Simulation summary

We ran r2SCAN on rhombohedral NiPd₃O₈ (space group No. 166) and found that its bulk elastic modulus is 99 GPa.
We ran r2SCAN on Nb6CdSi (space group F4132) and found that its bulk elastic modulus is 164 GPa.